{"compound": "YPd2Au8", "space_group": "C2/m", "method": "DFT (r2SCAN)", "E_form [eV per atom]": -0.32}
{"compound": "cubic Cu3YBa4O9", "space_group": "No. 223", "method": "DFT (r2SCAN)", "magnetization M [μB/atom]": 0.00}
{"compound": "monoclinic Zn11MgSc", "space_group": "No. 12", "method": "DFT (r2SCAN)", "real permittivity ε′ at 633 nm": -4.1, "imaginary dielectric function ε_2(633 nm)": 42}
{"compound": "Ba3P3N7", "space_group": "P2/c", "method": "r²SCAN shifted to the HSE06 gap", "b-axis refractive index at 589 nm": 2.14, "n (λ = 589 nm, E at 3° to c)": 2.14, "principal refractive index at 589 nm (axis close to the bc-plane normal)": 2.20}
{"compound": "MgCd3S4", "space_group": "P-43m", "method": "r²SCAN+rVV10 shifted to the HSE06 gap", "linear absorption coefficient (direct transitions, 589 nm) [per μm]": 0.00, "limiting efficiency of a 0.5-micrometre-thick solar cell based on the direct absorption spectrum [%]": 8.4}
{"compound": "hexagonal Zn6HfY2", "space_group": "No. 191", "method": "DFT (r2SCAN)", "volume-normalized absorption cross section of a small nanosphere in water (400–700 nm) [μm²/μm³]": 24, "volume-normalized absorption cross section of a small nanosphere in water (700–1350 nm) [μm²/μm³]": 6.2}
{"compound": "orthorhombic Ga3AcSr", "space_group": "No. 63", "method": "DFT (r2SCAN)", "Ac 6d electron count per atom (filled states)": 2.0, "centroid of the occupied Ac 6d PDOS (E_F = 0) [eV]": -2.12, "Ac 5f electron count per atom (filled states)": 0.3, "centroid of the occupied Ac 5f PDOS (E_F = 0) [eV]": -2.81, "Ga 4s electron count per atom (filled states)": 1.1, "centroid of the occupied Ga 4s PDOS (E_F = 0) [eV]": -6.18}
{"compound": "monoclinic PaLiCsTe3", "space_group": "No. 11", "method": "r²SCAN+rVV10", "Li–Te nearest-neighbor distance [angstrom]": 2.77, "Pa–Te nearest-neighbor distance [angstrom]": 3.00, "Cs–Te nearest-neighbor distance [angstrom]": 3.84}